Relaxed structures from a DFT study of these cases:
- H2 adsorbed on Si(100)-(2×1), with one H on each dimer atom, carrying the product of Si-H* + MoCp2H2 → Si-MoH2(C5H5)* + CpH
- the reaction MoH2(C5H5)* + H2 → MoH3* + CpH on Si(100)-(2×1), with one H on each dimer atom, carrying the product of Si-H* + MoCp2H2 → Si-MoH2(C5H5)* + CpH

They can include metastable forms and reference structures, such as a clean host or a free molecule. Learned potentials proposed many of the starting structures, and made any amorphous part.

A slab (C5H30MoSi56), relaxed in r2SCAN+rVV10 with the first 32 atoms held:
92
Lattice="10.8715 0 0 0 10.8715 0 0 0 27.5" pbc="T T F"
H 0.806 0.806 6.005
H 6.239 0.804 6
H 1.912 1.912 6.005
H 7.35 1.914 6
H 3.524 3.524 6.005
H 8.957 3.522 6
H 4.63 4.63 6.005
H 10.068 4.632 6
H 0.804 6.239 6
H 6.242 6.242 6.005
H 7.348 7.348 6.005
H 1.914 7.35 6
H 3.522 8.957 6
H 8.959 8.959 6.005
H 4.632 10.068 6
H 10.066 10.066 6.005
Si 0 0 6.928
Si 5.436 0 6.928
Si 2.718 2.718 6.928
Si 8.154 2.718 6.928
Si 0 5.436 6.928
Si 5.436 5.436 6.928
Si 2.718 8.154 6.928
Si 8.154 8.154 6.928
Si 4.077 1.359 8.287
Si 9.513 1.359 8.287
Si 1.359 4.077 8.287
Si 6.795 4.077 8.287
Si 4.077 6.795 8.287
Si 9.513 6.795 8.287
Si 1.359 9.513 8.287
Si 6.795 9.513 8.287
Si 8.141 0.019 9.642
Si 5.445 2.699 9.639
Si 10.851 2.732 9.64
Si 8.173 5.426 9.643
Si 2.696 5.458 9.642
Si 5.415 8.176 9.642
Si 2.744 10.849 9.648
Si 0.022 8.131 9.652
Si 1.356 1.353 10.928
Si 4.067 4.079 10.929
Si 6.799 6.812 10.932
Si 9.522 9.521 10.938
Si 6.787 1.357 11.052
Si 9.506 4.073 11.057
Si 1.36 6.782 11.086
Si 4.091 9.513 11.084
Si 2.699 2.719 12.247
Si 5.444 5.434 12.236
Si 8.157 8.178 12.261
Si 0.035 10.849 12.274
Si 8.126 2.726 12.435
Si 10.868 5.399 12.471
Si 2.735 8.142 12.471
Si 5.472 10.869 12.478
Si 9.556 1.315 13.664
Si 4.028 1.426 13.685
Si 6.723 4.145 13.735
Si 4.164 6.721 13.719
Si 9.444 6.834 13.693
Si 1.324 9.556 13.74
Si 1.391 3.968 13.766
Si 6.913 9.49 13.792
Si 2.28 0.491 14.915
Si 4.895 3.233 14.91
Si 3.204 4.937 14.927
Si 7.653 5.95 14.931
Si 5.954 7.66 14.945
Si 10.395 8.584 14.908
Si 0.529 2.128 14.983
Si 8.8 10.356 14.976
H 9.468 2.951 15.53
H 10.463 0.08 16.235
H 2.668 0.126 16.312
H 5.188 2.863 16.324
H 2.872 5.308 16.337
H 8.045 5.603 16.332
H 10.755 8.209 16.311
Mo 9.469 1.457 16.365
H 5.569 7.987 16.353
H 6.444 0.95 16.89
H 0.152 1.458 16.991
H 7.251 3.51 16.962
C 7.317 1.331 17.397
C 7.737 2.675 17.439
C 8.244 0.556 18.16
C 8.938 2.741 18.203
H 8.191 10.362 18.32
H 9.506 3.633 18.415
C 9.231 1.427 18.674
H 10.06 1.148 19.303

A slab (C5H32MoSi56), relaxed in r2SCAN+rVV10 with the first 32 atoms held:
94
Lattice="10.8715 0 0 0 10.8715 0 0 0 27.5" pbc="T T F"
H 0.806 0.806 6.005
H 6.239 0.804 6
H 1.912 1.912 6.005
H 7.35 1.914 6
H 3.524 3.524 6.005
H 8.957 3.522 6
H 4.63 4.63 6.005
H 10.068 4.632 6
H 0.804 6.239 6
H 6.242 6.242 6.005
H 7.348 7.348 6.005
H 1.914 7.35 6
H 3.522 8.957 6
H 8.959 8.959 6.005
H 4.632 10.068 6
H 10.066 10.066 6.005
Si 0 0 6.928
Si 5.436 0 6.928
Si 2.718 2.718 6.928
Si 8.154 2.718 6.928
Si 0 5.436 6.928
Si 5.436 5.436 6.928
Si 2.718 8.154 6.928
Si 8.154 8.154 6.928
Si 4.077 1.359 8.287
Si 9.513 1.359 8.287
Si 1.359 4.077 8.287
Si 6.795 4.077 8.287
Si 4.077 6.795 8.287
Si 9.513 6.795 8.287
Si 1.359 9.513 8.287
Si 6.795 9.513 8.287
Si 8.141 0.019 9.641
Si 5.445 2.699 9.639
Si 10.851 2.732 9.64
Si 8.173 5.426 9.643
Si 2.696 5.458 9.642
Si 5.415 8.177 9.642
Si 2.744 10.849 9.648
Si 0.022 8.131 9.652
Si 1.356 1.353 10.928
Si 4.067 4.078 10.929
Si 6.799 6.813 10.932
Si 9.522 9.522 10.938
Si 6.787 1.357 11.052
Si 9.506 4.073 11.057
Si 1.36 6.782 11.086
Si 4.091 9.513 11.084
Si 2.7 2.718 12.248
Si 5.444 5.433 12.235
Si 8.157 8.179 12.261
Si 0.035 10.85 12.274
Si 8.126 2.726 12.435
Si 10.868 5.399 12.471
Si 2.735 8.142 12.47
Si 5.472 10.869 12.479
Si 9.555 1.315 13.663
Si 4.029 1.426 13.687
Si 6.723 4.146 13.735
Si 4.163 6.721 13.718
Si 9.444 6.835 13.692
Si 1.324 9.557 13.74
Si 1.39 3.967 13.767
Si 6.913 9.491 13.792
Si 2.279 0.491 14.915
Si 4.895 3.235 14.911
Si 3.203 4.938 14.927
Si 7.654 5.95 14.93
Si 5.954 7.658 14.943
Si 10.396 8.584 14.908
Si 0.527 2.126 14.983
Si 8.801 10.355 14.976
H 9.495 2.957 15.54
H 10.466 0.081 16.245
H 2.665 0.124 16.313
H 5.188 2.87 16.327
H 2.871 5.31 16.336
H 8.046 5.605 16.332
H 10.756 8.209 16.31
Mo 9.469 1.456 16.366
H 5.569 7.982 16.351
H 6.434 0.978 16.862
H 0.148 1.455 16.999
H 7.271 3.528 16.968
C 7.307 1.344 17.379
C 7.743 2.682 17.44
C 8.216 0.549 18.143
C 8.938 2.724 18.215
H 4.902 9.761 18.261
H 8.145 10.354 18.293
H 9.516 3.606 18.441
C 9.21 1.402 18.673
H 5.078 10.277 18.764
H 10.031 1.105 19.305

A slab (C5H32MoSi56), relaxed in r2SCAN+rVV10 with the first 32 atoms held:
94
Lattice="10.8715 0 0 0 10.8715 0 0 0 27.5" pbc="T T F"
H 0.806 0.806 6.005
H 6.239 0.804 6
H 1.912 1.912 6.005
H 7.35 1.914 6
H 3.524 3.524 6.005
H 8.957 3.522 6
H 4.63 4.63 6.005
H 10.068 4.632 6
H 0.804 6.239 6
H 6.242 6.242 6.005
H 7.348 7.348 6.005
H 1.914 7.35 6
H 3.522 8.957 6
H 8.959 8.959 6.005
H 4.632 10.068 6
H 10.066 10.066 6.005
Si 0 0 6.928
Si 5.436 0 6.928
Si 2.718 2.718 6.928
Si 8.154 2.718 6.928
Si 0 5.436 6.928
Si 5.436 5.436 6.928
Si 2.718 8.154 6.928
Si 8.154 8.154 6.928
Si 4.077 1.359 8.287
Si 9.513 1.359 8.287
Si 1.359 4.077 8.287
Si 6.795 4.077 8.287
Si 4.077 6.795 8.287
Si 9.513 6.795 8.287
Si 1.359 9.513 8.287
Si 6.795 9.513 8.287
Si 8.123 0.025 9.642
Si 10.848 2.747 9.638
Si 0.024 8.11 9.635
Si 2.77 10.842 9.632
Si 5.437 2.7 9.651
Si 8.169 5.435 9.652
Si 2.694 5.457 9.651
Si 5.416 8.177 9.651
Si 1.401 1.374 10.872
Si 9.496 9.478 10.886
Si 4.059 4.08 10.952
Si 6.796 6.82 10.955
Si 6.77 1.356 11.078
Si 9.511 4.092 11.073
Si 1.359 6.788 11.094
Si 4.092 9.513 11.1
Si 0.069 10.817 12.09
Si 2.676 2.726 12.281
Si 5.445 5.43 12.254
Si 8.133 8.21 12.294
Si 8.139 2.727 12.436
Si 5.44 0.002 12.526
Si 10.855 5.441 12.504
Si 2.729 8.145 12.487
Si 9.6 1.197 13.468
Si 3.985 1.442 13.748
Si 4.157 6.715 13.738
Si 9.422 6.885 13.737
Si 1.273 9.584 13.686
Si 1.375 4.003 13.807
Si 6.729 4.14 13.751
Si 6.896 9.512 13.854
Si 2.176 0.504 14.93
Si 0.377 2.104 14.871
Si 10.336 8.699 14.911
Si 4.923 3.226 14.964
Si 3.217 4.93 14.967
Si 7.642 5.947 14.96
Si 5.939 7.656 14.97
Si 8.753 10.523 15.009
H 8.569 2.047 15.61
H 10.351 0.371 15.979
H 2.5 0.12 16.34
H 10.644 2.554 16.324
H 10.781 8.323 16.293
H 5.288 2.851 16.363
H 2.872 5.321 16.369
H 8.026 5.58 16.357
H 5.542 7.97 16.378
H 7.652 1.295 16.763
Mo 9.313 1.327 16.945
H 8.849 2.958 17.041
H 0.453 10.196 18.094
H 8.728 9.495 18.17
C 10.511 10.819 18.429
C 9.135 10.451 18.456
C 10.618 1.279 18.905
C 8.398 0.69 18.963
H 0.658 1.852 18.981
H 7.335 0.716 19.134
C 9.317 1.738 19.24
H 9.07 2.709 19.635

A slab (C5H30MoSi56), relaxed in r2SCAN+rVV10 with the first 32 atoms held:
92
Lattice="10.8715 0 0 0 10.8715 0 0 0 27.5" pbc="T T F"
H 0.806 0.806 6.005
H 6.239 0.804 6
H 1.912 1.912 6.005
H 7.35 1.914 6
H 3.524 3.524 6.005
H 8.957 3.522 6
H 4.63 4.63 6.005
H 10.068 4.632 6
H 0.804 6.239 6
H 6.242 6.242 6.005
H 7.348 7.348 6.005
H 1.914 7.35 6
H 3.522 8.957 6
H 8.959 8.959 6.005
H 4.632 10.068 6
H 10.066 10.066 6.005
Si 0 0 6.928
Si 5.436 0 6.928
Si 2.718 2.718 6.928
Si 8.154 2.718 6.928
Si 0 5.436 6.928
Si 5.436 5.436 6.928
Si 2.718 8.154 6.928
Si 8.154 8.154 6.928
Si 4.077 1.359 8.287
Si 9.513 1.359 8.287
Si 1.359 4.077 8.287
Si 6.795 4.077 8.287
Si 4.077 6.795 8.287
Si 9.513 6.795 8.287
Si 1.359 9.513 8.287
Si 6.795 9.513 8.287
Si 8.141 0.019 9.641
Si 5.445 2.699 9.639
Si 10.851 2.732 9.64
Si 8.173 5.426 9.643
Si 2.696 5.458 9.642
Si 5.415 8.176 9.642
Si 2.744 10.849 9.648
Si 0.022 8.131 9.652
Si 1.356 1.353 10.928
Si 4.067 4.079 10.929
Si 6.799 6.813 10.932
Si 9.522 9.522 10.938
Si 6.787 1.357 11.052
Si 9.507 4.073 11.058
Si 1.36 6.782 11.086
Si 4.091 9.513 11.084
Si 2.7 2.719 12.247
Si 5.445 5.434 12.236
Si 8.157 8.179 12.261
Si 0.036 10.85 12.274
Si 8.126 2.726 12.435
Si 10.868 5.399 12.472
Si 2.735 8.142 12.471
Si 5.473 10.868 12.478
Si 9.554 1.314 13.664
Si 4.029 1.426 13.685
Si 6.723 4.145 13.735
Si 4.164 6.721 13.719
Si 9.444 6.835 13.693
Si 1.324 9.556 13.74
Si 1.391 3.967 13.767
Si 6.914 9.49 13.792
Si 2.281 0.49 14.914
Si 4.896 3.233 14.91
Si 3.205 4.936 14.928
Si 7.653 5.95 14.931
Si 5.954 7.66 14.945
Si 10.395 8.585 14.909
Si 0.529 2.125 14.981
Si 8.8 10.356 14.977
H 9.488 2.956 15.537
H 10.468 0.083 16.245
H 2.669 0.125 16.312
H 5.19 2.862 16.325
H 2.872 5.307 16.337
H 8.045 5.603 16.332
H 10.755 8.207 16.311
Mo 9.471 1.458 16.366
H 5.569 7.988 16.353
H 6.445 0.949 16.896
H 0.158 1.472 16.985
H 7.252 3.509 16.966
C 7.319 1.33 17.4
C 7.738 2.675 17.443
C 8.247 0.556 18.162
C 8.94 2.741 18.205
H 8.195 10.361 18.322
H 9.509 3.632 18.415
C 9.235 1.427 18.674
H 10.065 1.148 19.302

A slab (H26MoSi56), relaxed in r2SCAN+rVV10 with the first 32 atoms held:
83
Lattice="10.8715 0 0 0 10.8715 0 0 0 27.5" pbc="T T F"
H 0.806 0.806 6.005
H 6.239 0.804 6
H 1.912 1.912 6.005
H 7.35 1.914 6
H 3.524 3.524 6.005
H 8.957 3.522 6
H 4.63 4.63 6.005
H 10.068 4.632 6
H 0.804 6.239 6
H 6.242 6.242 6.005
H 7.348 7.348 6.005
H 1.914 7.35 6
H 3.522 8.957 6
H 8.959 8.959 6.005
H 4.632 10.068 6
H 10.066 10.066 6.005
Si 0 0 6.928
Si 5.436 0 6.928
Si 2.718 2.718 6.928
Si 8.154 2.718 6.928
Si 0 5.436 6.928
Si 5.436 5.436 6.928
Si 2.718 8.154 6.928
Si 8.154 8.154 6.928
Si 4.077 1.359 8.287
Si 9.513 1.359 8.287
Si 1.359 4.077 8.287
Si 6.795 4.077 8.287
Si 4.077 6.795 8.287
Si 9.513 6.795 8.287
Si 1.359 9.513 8.287
Si 6.795 9.513 8.287
Si 8.135 0.02 9.641
Si 5.441 2.701 9.644
Si 10.852 2.737 9.641
Si 8.171 5.431 9.644
Si 2.695 5.458 9.646
Si 0.025 8.121 9.644
Si 5.414 8.177 9.646
Si 2.751 10.847 9.643
Si 1.372 1.359 10.915
Si 4.06 4.076 10.938
Si 6.796 6.812 10.938
Si 9.513 9.501 10.915
Si 6.783 1.358 11.06
Si 9.513 4.089 11.06
Si 1.361 6.786 11.09
Si 4.086 9.511 11.09
Si 5.445 5.427 12.239
Si 0.059 10.814 12.209
Si 2.688 2.723 12.269
Si 8.149 8.184 12.269
Si 8.141 2.731 12.427
Si 5.447 0.008 12.488
Si 10.864 5.425 12.488
Si 2.736 8.136 12.486
Si 9.597 1.274 13.566
Si 4.013 1.44 13.722
Si 6.73 4.142 13.733
Si 4.165 6.706 13.731
Si 9.432 6.859 13.722
Si 1.312 9.56 13.737
Si 1.381 3.988 13.786
Si 6.883 9.491 13.787
Si 2.242 0.497 14.932
Si 4.932 3.223 14.95
Si 10.374 8.631 14.932
Si 0.462 2.133 14.973
Si 3.218 4.921 14.959
Si 7.649 5.94 14.95
Si 5.95 7.653 14.96
Si 8.739 10.411 14.972
H 7.949 1.571 15.529
H 9.318 2.932 15.538
H 10.535 0.338 15.932
H 2.617 0.107 16.325
H 5.308 2.842 16.344
H 8.029 5.564 16.345
H 10.764 8.257 16.325
Mo 9.401 1.473 16.357
H 2.879 5.313 16.36
H 5.558 7.991 16.36
H 9.34 1.532 18.117

A slab (C5H30MoSi56), relaxed in r2SCAN+rVV10 with the first 32 atoms held:
92
Lattice="10.8715 0 0 0 10.8715 0 0 0 27.5" pbc="T T F"
H 0.806 0.806 6.005
H 6.239 0.804 6
H 1.912 1.912 6.005
H 7.35 1.914 6
H 3.524 3.524 6.005
H 8.957 3.522 6
H 4.63 4.63 6.005
H 10.068 4.632 6
H 0.804 6.239 6
H 6.242 6.242 6.005
H 7.348 7.348 6.005
H 1.914 7.35 6
H 3.522 8.957 6
H 8.959 8.959 6.005
H 4.632 10.068 6
H 10.066 10.066 6.005
Si 0 0 6.928
Si 5.436 0 6.928
Si 2.718 2.718 6.928
Si 8.154 2.718 6.928
Si 0 5.436 6.928
Si 5.436 5.436 6.928
Si 2.718 8.154 6.928
Si 8.154 8.154 6.928
Si 4.077 1.359 8.287
Si 9.513 1.359 8.287
Si 1.359 4.077 8.287
Si 6.795 4.077 8.287
Si 4.077 6.795 8.287
Si 9.513 6.795 8.287
Si 1.359 9.513 8.287
Si 6.795 9.513 8.287
Si 8.141 0.019 9.641
Si 5.444 2.7 9.639
Si 10.851 2.731 9.64
Si 8.173 5.426 9.642
Si 2.696 5.458 9.642
Si 5.416 8.176 9.642
Si 2.744 10.849 9.649
Si 0.022 8.131 9.652
Si 1.356 1.353 10.928
Si 4.067 4.078 10.93
Si 6.799 6.813 10.932
Si 9.523 9.522 10.939
Si 6.786 1.357 11.05
Si 9.506 4.073 11.056
Si 1.359 6.781 11.086
Si 4.092 9.513 11.084
Si 2.699 2.718 12.249
Si 5.445 5.434 12.236
Si 8.158 8.178 12.262
Si 0.034 10.852 12.276
Si 8.124 2.727 12.431
Si 10.868 5.397 12.472
Si 2.736 8.141 12.469
Si 5.474 10.868 12.479
Si 9.547 1.315 13.663
Si 4.03 1.426 13.687
Si 6.723 4.145 13.734
Si 4.164 6.721 13.719
Si 9.445 6.833 13.693
Si 1.325 9.555 13.738
Si 1.39 3.965 13.769
Si 6.915 9.489 13.794
Si 2.283 0.487 14.914
Si 4.895 3.235 14.91
Si 3.203 4.937 14.927
Si 7.654 5.949 14.931
Si 5.954 7.658 14.946
Si 10.4 8.581 14.908
Si 0.526 2.117 14.975
Si 8.807 10.351 14.971
H 9.517 2.966 15.548
H 2.667 0.124 16.313
H 10.483 0.093 16.273
H 5.187 2.87 16.326
H 2.873 5.308 16.337
H 8.046 5.602 16.332
H 10.759 8.206 16.31
Mo 9.467 1.456 16.36
H 5.569 7.986 16.353
H 6.425 0.969 16.84
H 0.166 1.535 16.96
H 7.257 3.517 16.978
C 7.297 1.33 17.364
C 7.73 2.668 17.442
C 8.208 0.527 18.119
C 8.924 2.702 18.217
H 8.139 10.331 18.256
H 9.5 3.583 18.454
C 9.2 1.375 18.66
H 10.021 1.072 19.29

A slab (H26MoSi56), relaxed in r2SCAN+rVV10 with the first 32 atoms held:
83
Lattice="10.8715 0 0 0 10.8715 0 0 0 27.5" pbc="T T F"
H 0.806 0.806 6.005
H 6.239 0.804 6
H 1.912 1.912 6.005
H 7.35 1.914 6
H 3.524 3.524 6.005
H 8.957 3.522 6
H 4.63 4.63 6.005
H 10.068 4.632 6
H 0.804 6.239 6
H 6.242 6.242 6.005
H 7.348 7.348 6.005
H 1.914 7.35 6
H 3.522 8.957 6
H 8.959 8.959 6.005
H 4.632 10.068 6
H 10.066 10.066 6.005
Si 0 0 6.928
Si 5.436 0 6.928
Si 2.718 2.718 6.928
Si 8.154 2.718 6.928
Si 0 5.436 6.928
Si 5.436 5.436 6.928
Si 2.718 8.154 6.928
Si 8.154 8.154 6.928
Si 4.077 1.359 8.287
Si 9.513 1.359 8.287
Si 1.359 4.077 8.287
Si 6.795 4.077 8.287
Si 4.077 6.795 8.287
Si 9.513 6.795 8.287
Si 1.359 9.513 8.287
Si 6.795 9.513 8.287
Si 8.135 0.02 9.641
Si 5.441 2.7 9.644
Si 10.852 2.737 9.641
Si 8.171 5.431 9.644
Si 2.695 5.458 9.646
Si 0.025 8.121 9.643
Si 5.414 8.177 9.646
Si 2.751 10.847 9.643
Si 1.372 1.359 10.915
Si 4.06 4.076 10.938
Si 6.796 6.812 10.938
Si 9.513 9.5 10.915
Si 6.783 1.359 11.06
Si 9.513 4.088 11.06
Si 1.361 6.786 11.09
Si 4.085 9.511 11.09
Si 5.445 5.427 12.239
Si 0.059 10.813 12.209
Si 2.688 2.723 12.269
Si 8.149 8.184 12.269
Si 8.141 2.731 12.427
Si 5.447 0.008 12.488
Si 10.864 5.425 12.488
Si 2.736 8.136 12.486
Si 9.598 1.274 13.566
Si 4.013 1.44 13.722
Si 6.73 4.142 13.733
Si 4.166 6.706 13.731
Si 9.432 6.859 13.722
Si 1.311 9.56 13.737
Si 1.381 3.988 13.786
Si 6.883 9.491 13.786
Si 2.241 0.497 14.932
Si 10.374 8.631 14.932
Si 0.462 2.133 14.973
Si 4.932 3.223 14.95
Si 3.218 4.921 14.96
Si 7.649 5.94 14.95
Si 5.95 7.654 14.96
Si 8.739 10.41 14.973
H 7.946 1.564 15.539
H 9.307 2.926 15.539
H 10.535 0.337 15.925
H 2.617 0.107 16.325
H 5.308 2.843 16.344
H 8.029 5.564 16.344
H 10.764 8.256 16.325
Mo 9.402 1.469 16.359
H 2.88 5.313 16.36
H 5.558 7.992 16.36
H 9.342 1.528 18.119
